At the PBEsol ΔSCF on r²SCAN+rVV10 geometries level, a C atom (bonded to 3 H and N; one of 4 alike) of intact adsorbed SiMe2(NMe2)2 on wurtzite ZnO(10-10) bearing 11.9 F per nm² after fluorination (coverage 0.75 per nm²) (remark: its lab check passed, but had no case like this; the surface is metastable, as it has a lower form; a bond of the surface opens) shows a C 1s BE (vs. E$_{vac}$ of the adsorbate-free surface, one-point calibration to experiment) of 291.72 eV. At the HISS level, Sb on Si's site next to interstitial Si in diamond cubic Si (space group Fd-3m) (net spin 0 μB at charge +1 and 1 μB at charge 0, in a metastable form at charge +1) (remark: it has rearranged away from the named sites; such values missed their lab check) shows a reorganization energy in charge state +1, from the optimized geometry of charge state 0 of 0.04 eV, a Huang–Rhys factor S for relaxation in charge state +1 from the geometry of charge state 0 of 2.9, an effective phonon energy ħΩ in charge state +1, along the +1/0 configuration coordinate of 14 meV, a reorganization energy in charge state 0, from the optimized geometry of charge state +1 of 0.05 eV, a Huang–Rhys factor S for relaxation in charge state 0 from the geometry of charge state +1 of 3.1 and an effective phonon energy ħΩ in charge state 0, along the +1/0 configuration coordinate of 15 meV. At the RPBE//rev-vdW-DF2 level, Si$_{2}$H$_{6}$(ads) → 2 SiH$_{3}$(ads) on Rh(211) with 5.6 preadsorbed Cl atoms per nm² (1.07 nm² cell) (remark: an adsorbed state may be short-lived; the path may rise further; only an estimate, as no saddle converged) shows a reverse activation barrier from the separately adsorbed products of 3.03 eV. At the RPBE-D3//r²SCAN+rVV10 level, benzotriazole adsorbed on bare monoclinic HfO2(-111) (coverage 0.76 per nm², intact) (remark: at best metastable, as a reacted form is lower in r2SCAN+rVV10) shows an E$_{ad}$ (negative values indicate attraction to the surface) of -1.34 eV. At the HSE06 on r²SCAN geometries level, an H atom (of a hydroxyl; nearest O at 0.991 and 1.68 Å; its O has Ga at 2.02 Å (which has 5 O), Ga at 2.15 Å (5 O), In at 2.32 Å (6 O)) at interstitial H (charge +1; as a hydroxyl; nearest metals Ga at 2.5 Å, Ga at 2.6 Å, In at 2.8 Å, Ga at 2.8 Å and Ga at 2.8 Å) in amorphous In-Ga-O with In:Ga = 1:5 (remark: such values missed their lab check, which had only other elements; a learned potential made the glass; includes a lasting rearrangement of the glass) shows a ²H NMR quadrupolar coupling parameter C_Q of 0.215 MHz and a quadrupole asymmetry parameter η of 0.05. At the DD-PBE0 on HSE06 geometries level, a S dopant on a P site next to a missing P atom in zinc-blende InP (space group F-43m) (charge +1, spin 1/2, about C1 symmetry, nucleus: In with 3 P at 2.56 to 2.60 Å and 1 In at 3.22 Å, with the most spin) (remark: this charge is never the stable one) shows a Voronoi spin population of the atom of 0.253 electrons. At the PBE0-D3(BJ)//ωB97X-D3(BJ) level, the gas-phase ligand exchange Pt(CH2CHCH2)2 + AlH3 → PtH(CH2CHCH2) + AlH2(CH2CHCH2) (remark: not checked against measurements) shows a ΔH$_{r}$(T = 298 K) of 80.2 kJ mol⁻¹. According to HSE06 on r²SCAN geometries, a Zn atom (bonded to 3 O and 1 H; to 4 O without the defect; 1.63 Å from the defect) at an O vacancy holding one H (charge -1; as H on metal; the missing O was bonded to 3 Zn; nearest metals Zn at 1.7 Å, Zn at 1.7 Å, Zn at 2.8 Å, Zn at 3.1 Å and In at 3.1 Å) in amorphous In-Zn-O with In:Zn = 1:2 (remark: such values missed their lab check; a learned potential made the glass; it may ionize in a larger cell; metals trap two of the electrons, and in HSE06 such forms are almost never as stable as charge +1; includes a lasting rearrangement of the glass) has a C_Q (e²qQ/h) of ⁶⁷Zn of 10.1 MHz. At the ωB97M-V without VV10//ωB97X-D3(BJ) level, gaseous GaH2(hmds) (name: (bis(trimethylsilyl)amido)dihydridogallium) (remark: not checked against measurements) shows an average static electronic dipole polarizability of 23.5 Å³. According to rev-vdW-DF2//r²SCAN+rVV10, the etch step *RuF + *F → RuF2(g) (the Ru is an adatom, and takes F from the terrace) on RuAl(110) with 1.0 F per nm² on its terrace (1.00 nm² cell) (remark: not checked against measurements; its electronic state is in doubt; r2SCAN+rVV10's magnetism here may be an artefact; the open-shell product is less sure) has a max_(i<j) (E$_{j}$ − E$_{i}$) along the reaction path, including desorption of 4.80 eV. At the HSE06 on r²SCAN geometries level, an O atom (bonded to 2 In and 1 Ga; to 3 In and 1 Ga without the defect; 2.62 Å from the defect) at an O vacancy (charge 0; the missing O was bonded to 3 In and 1 Ga; nearest metals In at 1.5 Å, In at 2.4 Å, Ga at 2.5 Å, In at 2.6 Å and In at 2.8 Å) in amorphous In-Ga-O with In:Ga = 3:1 (remark: such values missed their lab check; a learned potential made the glass; it may ionize in a larger cell; includes a lasting rearrangement of the glass; the sign means little, as η is near 1) shows a ¹⁷O NMR quadrupolar coupling parameter C_Q of -3.31 MHz. According to DFT-PBEsol, the band of the C-H stretch of CH3 bonded to N (the higher in wavenumber of 2 such; 2 modes per cell) at the reacting site before the step NMe2* → NMe* + CH3* (earlier: NMe2 is adsorbed alone) on clean Ru(0001) surface (1.0 nm² cell) (remark: such values missed their lab check in r2SCAN+rVV10) has an intensity-weighted ⟨ν̃_harm⟩ of 2912 cm^-1. At the r²SCAN+rVV10 level, the Mo(110)/w-Al$_{0.67}$Sc$_{0.33}$N(0001)/Mo(110) capacitor in short circuit (8 cation planes thick, ordered alloy with zigzag chains of the rarer cation, bcc Mo strained to fit the film, single domain, with 1/3 F added for each outermost cation at its top interface, polarized away from the top interface, at the interface that the polarization points away from) (remark: not checked against measurements; an interface reacted) shows a max. height of film N above the film's terminating cation layer of 1.35 Å. According to RPBE//r²SCAN+rVV10, the removal of one surface atom as CI4(g) on (11-20) face of 4H-SiC, initially bare, after uptake of 7.5 I per square nanometre (1.07 nm² cell) (remark: not checked against measurements; an upper bound) has a removal energy of the most easily removed site found, with surface species providing any ligands of 2.28 eV. According to hybrid DFT (HSE06), a Pd dopant on a Ga site in ordered Ga$_{0.125}$Al$_{0.875}$N (space group Cm) (an ordered alloy) (remark: less sure for a partly filled d or f shell; a charge may not be stable; the host's gap may be too narrow) has a (2+/1+) CTL above the VBM of 0.16 eV and a (2+/1+) CTL below the CBM of 5.07 eV. According to hybrid DFT (HSE06), Pd at a substitutional site in C (space group Fd-3m) (charge 0, spin 1, about C3v symmetry, nucleus: C with 3 C at 1.50 to 1.51 Å and 1 Pd at 1.85 Å, 1.85 Å from the atom with the most spin) has a ¹³C Fermi contact term a of -6.41 MHz, an axial component b of the carbon-13 hyperfine tensor (A∥ = a + 2b) of -1.99 MHz, a Voronoi spin population of the atom of -0.022 electrons, an atomic s spin population ρ$_{s}$ (PAW sphere) of -0.003 electrons and an atomic p spin population ρ$_{p}$ (PAW sphere) of -0.024 electrons. At the DFT (r2SCAN) level, an O atom (bonded to 4 Ga; 3.16 Å from the defect) at an O vacancy (charge 0; the missing O was bonded to 1 In and 2 Ga; nearest metals In at 1.6 Å, Ga at 1.7 Å, Ga at 2.4 Å, Ga at 3.2 Å and Ga at 3.7 Å) in amorphous In-Ga oxide (In:Ga = 1:2) (remark: such values missed their lab check; a learned potential made the glass; the sign means little, as η is near 1) shows a ¹⁷O NMR quadrupolar coupling parameter C_Q of -2.61 MHz and a quadrupole asymmetry parameter η of 0.92. At the LC-ωPBE-D3(BJ)/SMD//B3LYP-D4 level, the aqueous cleavage of the Ga-O bond of GaCl2(H2O)-OGa(OH)2(H2O) (a cluster model of Ga2O3) by HF with H3O⁺ (3 further explicit waters, etchant at 1 mol/L, its parts already together, a path on which the metal first binds the new group) (remark: this method missed its lab check; the change with temperature is unreliable; rough, as its top isn't a saddle; the metal has fewer neighbors than in many solids, so may react far more easily than its film; the metal may hold too few waters; ωB97M-V's barriers on metals are below measured ones; forms with a further bridge, which can be much lower, were left out) shows a common logarithm of the transition-state theory (TST) rate per bond per second with 1 molar pre-associated etchant at 80 °C of 9.2. According to LAK on r²SCAN geometries, an O atom (bonded to 2 In and 2 Ga; to 1 In and 2 Ga without the defect; 2.85 Å from the defect) at an O vacancy (charge +2; the missing O was bonded to 4 In; nearest metals In at 2.1 Å, In at 2.2 Å, In at 2.4 Å, In at 2.7 Å and In at 3.2 Å) in amorphous In-Ga-O with In:Ga = 2:1 (remark: such values missed their lab check; a learned potential made the glass; the sign means little, as η is near 1) has a ¹⁷O NMR quadrupolar coupling parameter C_Q of -2.77 MHz. According to r²SCAN molecular dynamics, the recoil ejection of Cu from the surface of initially bare Cu(111), then modified (added H: 4.6 per nm²) (kick along the outward normal to the Cu atom, which has 9 Cu-Cu and 2 Cu-H bonds to the surface and lies 0.91 Å below the highest atom, 0.66 nm² cell at 0 K, one trajectory after a recoil of 5.359 eV) has a Cu height change z(13.99 fs) − z(0) of 0.56 Å, a Cu height change z(27.19 fs) − z(0) of 1.07 Å, a Cu height change z(40.39 fs) − z(0) of 1.54 Å, a Cu height change z(55.79 fs) − z(0) of 2.04 Å, a Cu height change z(73.39 fs) − z(0) of 2.52 Å and a Cu height change z(97.59 fs) − z(0) of 3.02 Å. At the DD-r²SCAN + one-dimensional multiphonon theory with HSE06 coupling level, C at a substitutional site next to S at a substitutional site in diamond-cubic Ge (net spin 1 μB at charge +1 and 0 μB at charge 0) (remark: from an extrapolated curve; such values missed their lab check badly, and real capture can be far faster) shows a σ$_{p}$ (direct multiphonon, 300 K, q = 0) of 5.4e-15 cm². According to DFT-PBEsol, tetragonal (P42/nmc) Hf$_{0.5}$Zr$_{0.5}$O$_{2}$ doped with Ca on 3.12% of the cation sites, with compensating vacancies on 1.56% and uncompensated vacancies on 1.56% of the O sites (stress-free, one quasi-random Zr16Hf15CaO62 cell) (remark: the same calculation in r2SCAN+rVV10 missed its lab check; functionals disagree widely) has an ε$_{r}$^S (static, mean) of 62.8, a smallest principal component of the clamped static dielectric tensor of 21.4, an intermediate principal static dielectric constant at constant strain of 64.0 and a largest principal static dielectric constant at fixed strain of 103.0. At the PBEsol ΔSCF on r²SCAN+rVV10 geometries level, an F atom (bonded to Si, and to Ti of the surface; one of 2 alike) of intact adsorbed SiF2 on clean (100)-oriented TiN surface (coverage 0.86 per nm²) (remark: its lab check passed, but had no case like this) shows a F 1s core-level binding energy relative to E$_{F}$ (calibrated against one experimental peak) of 686.07 eV. At the HSE06 on r²SCAN+rVV10 geometries level, wurtzite-type AlN containing 8.33 at.% substitutional phosphorus on an anion basis (stress-free, Al48P4N44 cell, uniform polarization reversal through the layered hexagonal structure) shows a calculated VBM–CBM gap (at the transition state) of 3.86 eV.